Calculated properties

With PBE+D3, we obtain for ordered ZnGe0.5Si0.5N2 (space group P21) a theoretical Eg^dir of 2.584 eV. With PET-MAD-S 1.6+D3(BJ) (machine-learned potential), we obtain for ordered Zn0.8Hg0.2Te (space group Imm2) (remark: without LO-TO splitting) a maximum zone-center phonon frequency (no LO-TO splitting) of 191 1/cm.